First-principles data

1. amorphous InGaZnO4 (cooled at 270 K/ps), In atom (bonded to 5 O at 2.02 to 2.23 Å), defect-free, quenched sample 6: LAK on r2SCAN geometries (remark: such values missed their lab check, which had only other elements; a learned potential made the glass) quadrupole coupling constant C_Q of ¹¹⁵In -281 MHz